Formula; Symmetry; System; Functional; Remark; Result
bare amorphous Al2O3; -; reaction HfCl4 → HfCl3* + Cl*, 1.11 nm² cell; ωB97M-V//r2SCAN+rVV10; "r2SCAN+rVV10 missed its lab check on barriers; one patch of a glass that a learned potential made"; "activation barrier (from the adsorbed state) 0.44 eV; transition-state energy (relative to the separated reactants) -2.70 eV"
cubic boron arsenide; -; substitutional germanium impurity at the boron site (Ge_B); r2SCAN with HSE06 band edges + a hydrogenic model with r2SCAN's band mass; this method missed its lab check; "transition level above valence band (+1/0) 1.78 eV; transition level below conduction band (+1/0) 0.05 eV"
charge-compensated W-doped polar orthorhombic HfO2 (Pca2_1) with W on 12.5% and vacancies on 6.25% of the cation sites; -; zero stress, single Hf26W4O64 SQS, homogeneous polarization switching via the tetragonal phase; r²SCAN; "not checked against measurements; the tetragonal structure is distorted"; "switching barrier 94.2 meV per formula unit; energy of the reversed state relative to the start, with the dopants left in place 54.8 meV per formula unit; spontaneous polarization (half the charge switched along c) 47.4 μC/cm²"
a bilayer of H-WSTe (S-W-Te from the bottom) on MoSe2 sliding from AbA BaB to AbA CbC stacking; -; sites lettered from the bottom, anions in capitals, strained to a common lattice; rev-vdW-DF2; not checked against measurements; "lattice constant 3.320 Å; change in the electrostatic potential step (vacuum above minus below) -35.1 mV; switchable 2D polarization (half the magnitude of the change in the vertical dipole per area) 0.155 pC/m"
Ta(CH3O)2N* dissociation into Ta(CH3O)N* + CH3O* on the nitrogen-terminated (10-11) surface of ε-TaN; -; -; r2SCAN+rVV10//rev-vdW-DF2; "the same calculation in rev-vdW-DF2 missed its lab check; an earlier saddle may be higher"; activation barrier from the adsorbed reactant 1.01 eV
reaction Ru(dmbd)(CO)* → Ru(CO)* + dmbd* on Ru/Si-terminated CsCl-type RuSi(110); -; dmbd: 2,3-dimethylbutadiene; harmonic transition-state theory on r2SCAN+rVV10//rev-vdW-DF2; the same calculation in rev-vdW-DF2 missed its lab check on barriers; "log10 of the forward rate constant in s⁻¹ (200 °C) -6.4; log10 of the forward rate constant in s⁻¹ (300 °C) -2.7; log10 of the forward rate constant in s⁻¹ (400 °C) -0.2; log10 of the backward rate constant in s⁻¹ (300 °C, per site at unit coverages) 6.7"
gas-phase reaction SnCl3(OSiH3) → SnCl3 + OSiH3; -; -; a collision-limit estimate on CCSD(T)//PBE0-D3(BJ); not checked against measurements; "log10 of an upper bound on the high-pressure rate constant in s⁻¹ (200 °C) -23.8; log10 of an upper bound on the high-pressure rate constant in s⁻¹ (300 °C) -16.4; log10 of an upper bound on the high-pressure rate constant in s⁻¹ (400 °C) -11.2"
the reaction Mo(OH)F4* + H* → MoF4* + H2O* on Mo(110); -; -; r2SCAN+rVV10//rev-vdW-DF2; this method puts whole depositions too far uphill; reaction energy (each species adsorbed separately) 1.02 eV
single gas-phase pair of neutral Se and Pd atoms; -; lowest-lying state found, central collision (b = 0), energy in the centre-of-mass frame; scalar-relativistic LDA; not checked against measurements; "distance of closest approach (at 1 eV) 1.709 Å; distance of closest approach (at 3 eV) 1.652 Å; distance of closest approach (at 10 eV) 1.522 Å; distance of closest approach (at 30 eV) 1.342 Å; distance of closest approach (at 100 eV) 1.108 Å; distance of closest approach (at 300 eV) 0.885 Å"
one Sb atom on free-standing monolayer 1H-MoS2 with two S vacancies, one in each face and as close as they can be; -; where it lands; r2SCAN+rVV10; -; "Bader charge of Sb 0.18 e; Hirshfeld moment of Sb 0.26 μB; net spin moment 1 μB; shortest Sb-Mo distance 2.76 Å"
bare W(110); -; "HfCl4 adsorbed on a full inhibitor layer of 1,2-ethanedithiol (bound by ethanedithiol → C2H4* + 2 S* + H2; 2.0 per nm²), 1.48 nm² cell"; optB88-vdW//r2SCAN+rVV10; "not checked against measurements; the inhibitors move aside, over an unknown barrier"; molecular adsorption energy (negative if bound) -1.05 eV
an isolated pair of neutral Ne and Kr atoms; -; lowest electronic state found, classical scattering by the repulsive part of the potential, by centre-of-mass energy; scalar-relativistic Hartree-Fock; the same calculation in r2SCAN missed its lab check on noble gases' repulsion below 80 eV; "momentum-transfer cross section (at 100 eV) 3.08 Å²; momentum-transfer cross section (at 300 eV) 1.75 Å²; momentum-transfer cross section (at 1000 eV) 0.854 Å²; momentum-transfer cross section (at 3000 eV) 0.383 Å²"
zinc-blende gallium antimonide; -; substitutional phosphorus impurity at the antimony site (P_Sb); r2SCAN+rVV10; -; Bader charge of the P atom (defect charge 0) -0.85 e
gaseous SiCl2(PH3); -; name: dichloro(phosphine)silicon; ωB97X-D3(BJ); -; "zero-point energy 0.840 eV; lowest harmonic wavenumber 83 cm-1; highest harmonic wavenumber 2545 cm-1"
aluminum (Al); Fm-3m; step edge parallel to [010] between (100) terraces, non-reconstructed (701) vicinal slab, 1 ML step height, 14.1 Å terrace width; PBEsol; -; "lowering of the step energy by relaxation (per period) 55 meV; number of missing neighbours per period (within 3.41 Å, beyond the terraces') 2; step period 4.02 Å; step height 2.01 Å"
amorphous indium gallium zinc oxide (In:Ga:Zn = 2:3:1 in atomic ratio) with interstitial oxygen; -; site whose relaxed q = 0 state is a peroxy group, bonds in Å: first O to In 2.13 and 2.19, second O to Ga 2.00 and Zn 2.01; HSE06; "a learned potential made the glass; not checked against measurements, and a related check on crystals missed; the RPA puts such levels lower in energy; one site in one model"; transition level below conduction band (0/-2) 0.84 eV
wurtzite-structure GaN containing 4.17 at.% calcium and 4.17 at.% titanium relative to total cations; -; zero stress, one Ga44Ca2Ti2N48 special quasirandom structure (SQS); r2SCAN+rVV10; -; "mean Bader charge of Ga 1.66 e; mean Bader charge of Ca 1.45 e; mean Bader charge of Ti 2.05 e; mean Bader charge of N -1.67 e"
RuO2* → RuO* + O* on Ru(0001) already carrying 3.9 × 10¹⁴ C adatoms/cm²; -; slab cell with a surface area of 1.02 nm²; harmonic transition-state theory on RPBE//rev-vdW-DF2; "the layer rearranges into a higher form than its reference, and a lower one may exist; the search may have missed a lower arrangement of the layer"; log10 of the backward rate constant in s⁻¹ (300 °C, per site at unit coverages) 9.0
clean NiAl(110) slab; -; "surface Al atom (bonded to 6 Ni and 4 Al, and to Cl of the adsorbate; level with the adsorbate-free surface's top heavy atom) beside reacted Si2Cl6 (split into Cl5Si2 (on Ni) and Cl (on Al and Ni)), 1.08 nm⁻² coverage"; RPBE ΔSCF on r2SCAN+rVV10 geometries; "its lab check passed, but had no case like this; other products may be lower"; core-level Al 2p3/2 binding-energy shift (relative to the substrate's own line) 0.50 eV
InGaZnO4; P2/m; Ga on Zn's site, Ga and Zn ordered in rows, charge +1, atom: O with 3 Ga at 1.90 to 1.95 Å and 1 Zn at 2.42 Å, 1.9 Å from the defect; r²SCAN; -; "Bader charge of O (ground state) -1.31 e; change in the Bader charge of O (from the perfect crystal) -0.01 e"
YCoGa5; P4/mmm; r2SCAN structure; PBEsol; -; "product ρλ of resistivity and mean free path (constant mean free path, along a) 13.7 ×10⁻¹⁶ Ω m²; product ρλ of resistivity and mean free path (constant mean free path, along c) 24.5 ×10⁻¹⁶ Ω m²; product ρλ of resistivity and mean free path (constant mean free path, from the conductivity's mean over directions) 16.1 ×10⁻¹⁶ Ω m²"
copper (Cu); Fm-3m; atomic hydrogen adsorbed on the (111) surface, unreconstructed, with the B step (close-packed, with a triangular microfacet), on the vicinal (332) surface with terraces 11.7 Å wide, one H per 7.6 Å of step, with H at the step, bonded to 2 Cu of the step's foot, 1 Cu of the terrace and 1 Cu of the step's edge; PBEsol; -; "height above the unrelaxed step edge -0.99 Å; offset from the unrelaxed step edge towards the lower terrace 1.51 Å; shortest H-Cu distance 1.80 Å"
amorphous indium gallium zinc oxide (In:Ga:Zn = 5:1:3 in atomic ratio) with interstitial hydrogen; -; site mean, E_F set to the CBM, μ = ½E(H2); HISS; "a learned potential made the glass; not checked against measurements"; "formation energy (charge +1) -0.73 eV; formation energy (charge -1, counting only the hydride at -1) 1.03 eV"
HF2⁻ attack on the phosphosilicate glass (PSG) model cluster Si(OH)3-OPO(OH)2 in water with rupture of the Si–O bond; -; 3 additional explicit H₂O, etchant at 1 mol L⁻¹, associative reaction path; PBE0-D3(BJ)/SMD//B3LYP-D4; this method missed its lab check; "Gibbs energy of the reactant complex relative to the separated reactants (25 °C) -37.4 kJ/mol; Gibbs energy of the first transition state relative to the separated reactants (Si-F forms and 2 H transfers, 25 °C) -1.5 kJ/mol; Gibbs energy of the intermediate relative to the separated reactants (adduct, 25 °C) -36.4 kJ/mol; Gibbs energy of the second transition state relative to the separated reactants (Si-O breaks, 25 °C) -15.5 kJ/mol; Gibbs energy of the product complex relative to the separated reactants (25 °C) -43.4 kJ/mol"